Computed values

Crystal & Symmetry & Case & Method & Remark & Substitution energy [eV] \\
\hline
yttrium oxyorthogermanate & No. 15 & point defect Si_{O} (site 5 of 5), 1-in-20 replacement & DFT (r2SCAN) & - & 7.82 \\
Mo3Al2C & P4132 & Cr substituting for Mo, 1 in 12 & rev-vdW-DF2 & doubtful: it includes the strain energy of another functional's geometry & 0.13 \\
magnesium orthovanadate & No. 64 & point defect Ru_{V}, 1-in-4 replacement & DFT-PBEsol & - & 7.25 \\
Cu2ZnSnO4 & No. 25 & point defect Al_{Zn}, 1-in-4 replacement & HSE06+D3(BJ) & doubtful: it includes the strain energy of another functional's geometry & -2.32 \\
BaCu2Si & No. 166 & point defect Li_{Cu}, 1-in-16 replacement & hybrid DFT (HSE06) & doubtful: it includes the strain energy of another functional's geometry & -0.06 \\
CdI2-type silicon disulfide & - & point defect Li_{Si}, 1-in-9 replacement & rev-vdW-DF2 & - & 2.15 \\
cubic perovskite SrFeO3 & Pm-3m & Al substituting for Fe, 1 in 8 & DFT-PBEsol & doubtful & -3.59 \\
zinc-blende MgSe & F-43m & Te substituting for Mg, 1 in 27 & AM05 & doubtful: it includes the strain energy of another functional's geometry & 3.73 \\